Computed values

Task: estimate the DFT (LDA) result for substitutional Zr on the Ta site in TaWMo [No. 107] (1 in 9).
Answer: DOS within ~0.4 eV of EF 0.498 states/eV per atom

Task: estimate the DFT-PBEsol result for Sn3CdSeTe3 [No. 47].
Answer: DOS within ~0.4 eV of EF 0.194 states/eV per atom

Q: What does optB88-vdW give for substitutional B on the C site in titanium carbide [No. 194] (1 in 16)?
A: The DOS within ~0.4 eV of EF is 0.165 states/eV per atom.

Q: What does DFT-r2SCAN give for substitutional Te on the Se site in rock-salt yttrium monoselenide (1 in 16)?
A: The DOS within ~0.4 eV of EF is 0.500 states/eV per atom.

Q: What does DFT-PBE give for substitutional Zr on the Ti site in TiWCN [No. 156] (11.1% Zr)?
A: The DOS within ~0.4 eV of EF is 0.322 states/eV per atom, the spin polarization near the Fermi level is -6.81 %, the total spin magnetic moment of the cell is 7.279 μB and the largest atomic spin magnetic moment is 0.583 μB.

Task: estimate the vdW-DF2 result for a neutral missing Ti atom in TiNbC2 [No. 123] (32-atom cell).
Answer: DOS within ~0.4 eV of EF 0.285 states/eV per atom

Q: What does DFT-PBE give for In substituting for Cd in Ti2CdPb [Pmmm] (1 in 8)?
A: The DOS within ~0.4 eV of EF is 0.910 states/eV per atom.

Q: What does optB88-vdW give for Ti2HfCN2 [No. 44]?
A: The DOS within ~0.4 eV of EF is 0.345 states/eV per atom.

Q: What does DFT-PBEsol give for orthorhombic nickel germanide [No. 62]?
A: The DOS within ~0.4 eV of EF is 0.299 states/eV per atom.

Task: estimate the DFT-r2SCAN result for substitutional O on the N site in In3NPAs [No. 156] (11.1% O).
Answer: DOS within ~0.4 eV of EF 0.075 states/eV per atom

Task: estimate the PBEsol+U result for a neutral missing O atom (next to 1 Ir and 2 Ti) in TiIrO4 [No. 65] (24-atom cell).
Answer: DOS within ~0.4 eV of EF 0.429 states/eV per atom

Task: estimate the rev-vdW-DF2 result for RuCuAl4 [I422].
Answer: DOS within ~0.4 eV of EF 0.487 states/eV per atom

Task: estimate the r2SCAN+rVV10 result for HfZr2Ti2N5 [Immm].
Answer: DOS within ~0.4 eV of EF 0.386 states/eV per atom

Q: What does DFT-PBE give for Ge2Si4C [No. 8]?
A: The DOS within ~0.4 eV of EF is 0.068 states/eV per atom.

Q: What does DFT-PBEsol give for PtRu3Ni2Si3 [No. 38]?
A: The DOS within ~0.4 eV of EF is 0.671 states/eV per atom.

Task: estimate the DFT-r2SCAN result for substitutional I on the S site (site 3 of 3) in ordered PdSe0.75S1.25 [No. 146] (10% I).
Answer: DOS within ~0.4 eV of EF 0.563 states/eV per atom

Q: What does WC give for a neutral vanadium-on-Ta antisite defect in TaVC [No. 156] (27-atom cell)?
A: The DOS within ~0.4 eV of EF is 0.530 states/eV per atom.

Task: estimate the DFT-PBE result for a neutral missing N atom in tantalum nitride [No. 189] (36-atom cell).
Answer: DOS within ~0.4 eV of EF 0.193 states/eV per atom

Q: What does PBEsol+SOC give for an isolated sheet of TaMoTe3Se (remark: doubtful)?
A: The DOS within ~0.4 eV of EF is 0.577 states/eV per atom.

Q: What does DFT-PBE give for B substituting for C in Ti2NbCN2 [P3m1] (1 in 4)?
A: The DOS within ~0.4 eV of EF is 0.405 states/eV per atom.

Task: estimate the DFT-PBE result for an isolated sheet of HfPtSeSTe2 (remark: doubtful).
Answer: DOS within ~0.4 eV of EF 0.249 states/eV per atom

Task: estimate the rev-vdW-DF2 result for Nb substituting for Hf (next to 4 Se and 2 Te) in Hf2TeSe3 [P-3m1] (12.5% Nb).
Answer: DOS within ~0.4 eV of EF 0.221 states/eV per atom

Task: estimate the DFT-PBEsol result for a neutral missing Se atom in NiTeSe [No. 156] (27-atom cell).
Answer: DOS within ~0.4 eV of EF 0.515 states/eV per atom

Q: What does DFT-r2SCAN give for Ti on a lattice site in α-chromium (3.12% Ti)?
A: The DOS within ~0.4 eV of EF is 0.618 states/eV per atom.

Task: estimate the DFT-PBEsol result for a neutral missing Ti atom (site 2 of 2) in NbTi3O8 [No. 65] (24-atom cell).
Answer: DOS within ~0.4 eV of EF 0.511 states/eV per atom

Task: estimate the RPBE+U result for a neutral O interstitial defect in TiMoAl6 [No. 12] (24-atom cell).
Answer: DOS within ~0.4 eV of EF 0.291 states/eV per atom

Task: estimate the RPBE result for Ga substituting for Si (next to 2 As and 2 P) in Be2Si2As3P [Pm] (1 in 8).
Answer: DOS within ~0.4 eV of EF 0.112 states/eV per atom

Task: estimate the DFT-PBEsol result for Hf4ZrTiN4 [Pm].
Answer: DOS within ~0.4 eV of EF 0.453 states/eV per atom and alloy formation enthalpy from the P2/m parent compounds Hf2ZrN2 and Hf2TiN2 12.45 meV atom⁻¹

Task: estimate the DFT-PBEsol result for SbTe2 [P-3m1].
Answer: DOS within ~0.4 eV of EF 0.552 states/eV per atom

Task: estimate the DFT-PBE result for Hf2Al [I4/mcm].
Answer: DOS within ~0.4 eV of EF 0.957 states/eV per atom

Task: estimate the DFT-r2SCAN result for diamond-cubic Ge [Fd-3m].
Answer: DOS within ~0.4 eV of EF 0.018 states/eV per atom

Task: estimate the DFT-PBEsol result for Si substituting for Ga (next to 1 N) in Ga2NP [P3m1] (5.56% Si).
Answer: DOS within ~0.4 eV of EF 0.059 states/eV per atom